Simulation summary

wurtzite ZnO [P63mc], Li on Zn's site next to Na on Zn's site, charge -1, spin 1/2, about C1 symmetry, nucleus: Zn with 4 O at 1.94 to 2.01 Å, 2.01 Å from the atom with the most spin by HSE06 (remark: the isotropic part lacks core polarization) -> smallest-magnitude principal value of the ⁶⁷Zn hyperfine tensor -13.7 MHz, ⁶⁷Zn principal hyperfine coupling constant (intermediate in magnitude) -18.3 MHz, principal component of A(⁶⁷Zn) with the largest absolute value -21.0 MHz
glassy As$_{2}$Se$_{3}$, reaction As-Se + HCl → As-Cl + H-Se of one molecule with one As-Se bond, at one 2.4 Å bond picked as typical, with the attacked As bonded to 3 Se, and the leaving Se to 1 Se and 1 As at an angle of 97° to the bond by PBE0-D3(BJ) on r2SCAN+rVV10 geometries (remark: a learned potential made the glass) -> calculated Γ-point band gap of the cell before the molecule is introduced 2.72 eV, calculated zone-centre energy gap of the cell before the neighbouring molecule reacts 2.67 eV, calculated product-state energy gap of the cell at the Gamma point 2.68 eV
Ta impurity at the Σ9 (114)[1-10] symmetric tilt grain boundary in face-centered cubic Rh, one solute atom per 1.23 nm² by RPBE (remark: the same calculation in r2SCAN missed its lab check) -> minimum segregation energy over all sites, relative to a substitutional site in bulk Rh (negative if bound) -0.36 eV
cobalt disilicide (CoSi$_{2}$) [No. 225], iridium diffusing by the vacancy mechanism, on Co's site, paired with a vacancy of Co by PBEsol on r2SCAN geometries (remark: not checked against measurements) -> E$_{b}$(solute–vacancy), with E$_{b}$ > 0 for attraction 0.01 eV